Calculated properties

ωB97M-V/C-PCM//B3LYP-D4 gives NH3-induced splitting of Si(OSiH3)2F-OSiH3 (SiO2 model cluster) at its Si–O bond under aqueous conditions (3 further explicit waters, etchant at 1 mol/L, associative path) (remark: this method missed its lab check) a Gibbs energy of the reactant complex relative to the separated reactants (25 °C) of 33.9 kJ/mol, a Gibbs energy of the first transition state relative to the separated reactants (Si-N forms, 25 °C) of 64.2 kJ/mol, a Gibbs energy of the first intermediate relative to the separated reactants (adduct, 25 °C) of 31.6 kJ/mol, a Gibbs energy of the second transition state relative to the separated reactants (Si-O forms, 25 °C) of 66.6 kJ/mol, a Gibbs energy of the second intermediate relative to the separated reactants (adduct, 25 °C) of 50.4 kJ/mol and a Gibbs energy of the third transition state relative to the separated reactants (3 H transfers, 25 °C) of 86.0 kJ/mol.
LC-ωPBE-D3(BJ)/SMD//B3LYP-D4 gives the aqueous oxidation of the Si-C bond of Si(OH)3-CH2SiH3 (a cluster model of SiC or SiCO) by H2O2 (3 further explicit waters, etchant at 1 mol/L, multistep oxidation) (remark: this method missed its lab check) a Gibbs energy of the reactant complex relative to the separated reactants (25 °C) of 19.8 kJ/mol, a Gibbs energy of the intermediate relative to the separated reactants (adduct, 25 °C) of 103.0 kJ/mol, a Gibbs energy of the second transition state relative to the separated reactants (C-O forms, Si-C breaks, O-O breaks and H transfer, 25 °C) of 184.9 kJ/mol and a Gibbs energy of the product complex relative to the separated reactants (25 °C) of -292.7 kJ/mol.
r2SCAN-D4/SMD//B3LYP-D4 predicts that neutral Ge–S bond hydrolysis in GeH2(OH)–SGeH3 (GeS2 cluster model) in water (3 further explicit waters, in pure water, associative path) (remark: this method missed its lab check) has a Gibbs energy of the reactant complex relative to the separated reactants (25 °C) of 13.1 kJ/mol, a Gibbs energy of the first transition state relative to the separated reactants (Ge-O forms and 3 H transfers, 25 °C) of 73.6 kJ/mol, a Gibbs energy of the intermediate relative to the separated reactants (adduct, 25 °C) of 78.7 kJ/mol and a Gibbs energy of the product complex relative to the separated reactants (25 °C) of 36.3 kJ/mol.
ωB97M-V/SMD//B3LYP-D4 predicts that NH3-assisted hydrolysis of the Si–O bond in the SiO2 cluster model Si(OSiH3)F2-OSiH3 in aqueous solution (3 further explicit waters, etchant at 1 mol/L, associative path) (remark: this method missed its lab check) has a Gibbs energy of the reactant complex relative to the separated reactants (25 °C) of 29.1 kJ/mol, a Gibbs energy of the first transition state relative to the separated reactants (Si-O forms and H transfer, 25 °C) of 39.5 kJ/mol, a Gibbs energy of the intermediate relative to the separated reactants (adduct, 25 °C) of -16.0 kJ/mol, a Gibbs energy of the second transition state relative to the separated reactants (Si-O breaks, 25 °C) of 42.9 kJ/mol and a Gibbs energy of the product complex relative to the separated reactants (25 °C) of -10.1 kJ/mol.